Computed values

At the harmonic transition-state theory on r2SCAN+rVV10//rev-vdW-DF2 level, the reaction Mo(CH2CHCH2)Cp(CO)* → Mo(CH2CHCH2)(CO)* + (Cp)* on Mo(321) (remark: the same calculation in rev-vdW-DF2 missed its lab check on barriers; an adsorbate's ring lies on the surface, and has nearly left its metal; the saddle is mainly another motion than the bond's breaking) shows a log10 of the forward rate constant in s⁻¹ (200 °C) of 10.7, a log10 of the forward rate constant in s⁻¹ (300 °C) of 11.1 and a log10 of the forward rate constant in s⁻¹ (400 °C) of 11.3. According to harmonic transition-state theory on r2SCAN+rVV10//rev-vdW-DF2, the reaction CH3OH* → CH3* + OH* on Ru(0001) precovered with 5.9 CH3 per nm² (supercell area of 1.02 nm²) (remark: the same calculation in rev-vdW-DF2 missed its lab check on clean surfaces' barriers) has a log10 of the forward rate constant in s⁻¹ (200 °C) of -2.7, a log10 of the forward rate constant in s⁻¹ (300 °C) of 0.2, a log10 of the forward rate constant in s⁻¹ (400 °C) of 2.3, a log10 of the backward rate constant in s⁻¹ (300 °C, per site at unit coverages) of -6.9 and a log10 of the reaction probability per collision from the gas (300 °C, if the layer doesn't block it) of -11.7. According to harmonic transition-state theory on optB88-vdW//rev-vdW-DF2, N2O* dissociation to N2* and O* on the Ir(111) surface with 1.9 preadsorbed EtCp ligands per nm² (supercell area of 1.61 nm²) (remark: the same calculation in rev-vdW-DF2 missed its lab check on clean surfaces' barriers; no saddle was found on the path) has a log10 of the forward rate constant in s⁻¹ (200 °C) of 13.0, a log10 of the forward rate constant in s⁻¹ (300 °C) of 13.1, a log10 of the forward rate constant in s⁻¹ (400 °C) of 13.1, a log10 of the backward rate constant in s⁻¹ (300 °C, per site at unit coverages) of -4.6 and a log10 of the reaction probability per collision from the gas (300 °C, if the layer doesn't block it) of 0.0. At the harmonic transition-state theory on rev-vdW-DF2 level, the H-transfer step from adsorbed CHCCHCHCC to the Rh(100) surface, CHCCHCHCC* → CCCHCHCC* + H* (remark: this method missed its lab check on barriers) shows a log10 of the forward rate constant in s⁻¹ (200 °C) of 6.2, a log10 of the forward rate constant in s⁻¹ (300 °C) of 7.5, a log10 of the forward rate constant in s⁻¹ (400 °C) of 8.4 and a log10 of the backward rate constant in s⁻¹ (300 °C, per site at unit coverages) of 7.0.